Q: What does DFT (r2SCAN) give for the (110) surface of Ir2BiSb5 (C2/m) (remark: on the BiSb2 side of (110), with the saddle 0.01 eV below the gas)?
A: The barrier to splitting gaseous H2 in r2SCAN is 0 eV.

Task: estimate the DFT (r2SCAN) result for CuNiPt<sub>2</sub> (P4/mmm).
Answer: shear modulus 80 GPa and Young's modulus 214 GPa

Q: What does DFT (r2SCAN) give for the (211) surface of La4Pt6O19 (I23)?
A: The surface energy is 1.52 J/m2.

Task: estimate the DFT (r2SCAN) result for the (3-2-12) surface of Zr3Pt4 (R-3).
Answer: surface energy 1.73 J/m2

Q: What does DFT (r2SCAN) give for AlSn<sub>3</sub>Ti<sub>5</sub> (P6<sub>3</sub>/mcm)?
A: The density is 6.32 g/cm³, the energy above competing phases is -24 meV/atom, the cohesive energy is 4.52 eV/atom and the states at Fermi level is 0.61 per eV per atom.

Task: estimate the DFT (r2SCAN) result for BiGa<sub>3</sub>Ge<sub>11</sub>Hf<sub>8</sub>Te (Amm2).
Answer: density 10.30 g/cm³, energy above competing phases 35 meV/atom, cohesive energy 4.94 eV/atom and states at Fermi level 0.25 per eV per atom

Q: What does r2SCAN+rVV10 give for RbIr4GaAl2Ge (P4/nmm)?
A: The shear modulus is 36 GPa and the Young's modulus is 87 GPa.

Q: What does r2SCAN+rVV10 give for GaInSe<sub>3</sub> (R3m)?
A: The volume is 25.2 Å³/atom.

Q: What does DFT (r2SCAN) give for PrPtSb (P-6m2)?
A: The density is 10.15 g/cm³ and the states at Fermi level is 0.432 per eV per atom.

Task: estimate the r2SCAN+rVV10 result for CaHgTe<sub>2</sub> (Pa-3).
Answer: density 6.36 g/cm³ and cohesive energy 2.94 eV/atom

Task: estimate the DFT (r2SCAN) result for the (001) surface of Li<sub>2</sub>Pd<sub>2</sub>Zn (I4/mmm).
Answer: surface energy 0.31 J/m2

Q: What does DFT (r2SCAN) give for calcium thallium indium nitride (Ca2Tl2In2N) (P-3m1, no. 164)?
A: The magnetic moment is 0.00 μB/atom.

Task: estimate the r2SCAN+rVV10 result for InLa<sub>2</sub>O<sub>2</sub> (I4/mmm) (face: (0 0 1)).
Answer: mean surface energy of the equilibrium shape 0.86 J/m², flatness of the equilibrium shape 1.25, elongation of the equilibrium shape 1, formation energy of a 5 nm particle -2.517 eV per atom and share of the equilibrium shape on {001} 0.0 %

Task: estimate the DFT (r2SCAN) result for CuGeNi<sub>6</sub> (Fm-3m).
Answer: shear modulus 86 GPa and Young's modulus 228 GPa

Q: What does r2SCAN+U give for nickel niobate (P4<sub>2</sub>/mnm)?
A: The largest atomic moment is 1.70 μB, the magnetisation is 0.00 T and the lead of parallel spins over the best other order is -4 meV per magnetic atom.

Task: estimate the DFT (r2SCAN) result for CrGeZr (Pnma).
Answer: volume 17.2 Å³/atom

Q: What does DFT (r2SCAN) give for MnNi<sub>2</sub>Sn<sub>2</sub> (P-3m1)?
A: The largest atomic moment is 3.97 μB, the magnetisation is 0.00 T, the size of the spin polarisation at Fermi level is 0.00 % and the lead of parallel spins over the best other order is -42 meV per magnetic atom.

Task: estimate the DFT (PBEsol) result for Ta5Rh29Pt6 (P-6m2).
Answer: shear modulus 140 GPa and Young's modulus 361 GPa

Task: estimate the DFT (r2SCAN) result for MoNaO<sub>6</sub>ScSr (Pc).
Answer: calculated band gap 2.28 eV

Task: estimate the RPBE result for the (131) surface of Ti6CN5 (C2/m).
Answer: adsorption energy of whole NH3 in RPBE -0.35 eV

Task: estimate the DFT (r2SCAN) result for Au<sub>7</sub>IrMg<sub>8</sub>Sn<sub>8</sub> (F-43m).
Answer: density 8.53 g/cm³, energy above competing phases -3 meV/atom, cohesive energy 3.42 eV/atom and states at Fermi level 0.34 per eV per atom

Task: estimate the the study of a defect (r2SCAN+rVV10, along one configuration coordinate) result for Sb on the Te site (Sb<sub>Te</sub>) in AlInLi<sub>2</sub>Se<sub>3</sub>Te (Pc).
Answer: room-temperature width of the acceptor's emission band 0.35 eV and defect's Huang-Rhys factor 9.9

Task: estimate the DFT (r2SCAN) result for CdH<sub>12</sub>Mg<sub>3</sub>Na<sub>4</sub> (P-1).
Answer: bulk modulus 41 GPa

Q: What does DFT (r2SCAN) give for AsSc<sub>2</sub>Se (R-3m)?
A: The formation energy is -1.76 eV/atom.